With MS2, we obtain for SrMgO₂ (space group #129) an electron effective mass of 0.55 m0.
With MS1, we obtain for CaAg₂S₂ (space group #139) an electron effective mass of 0.19 m0.
With LDA, we obtain for Ca2ZnTe3 (space group P-3m1) an electron effective mass of 0.33 m0.
Calculations on Fr₂KScBr₂Cl₄ (space group #139) with r²SCAN (remark: doubtful) yield an electron effective mass of 2.64 m0.
Calculations on BaPdTe (space group #216) with MS1 yield an electron effective mass of 0.10 m0.
With TASK, we obtain for In₄GaAl₃As₈ (space group #115) an electron effective mass of 0.11 m0.
Calculations on Ag₂CdTiTe₄ (space group #121) with revTPSS (remark: doubtful) yield an electron effective mass of 0.85 m0.
Calculations on RbK₂P (space group #225) with r²SCAN yield an electron effective mass of 0.19 m0.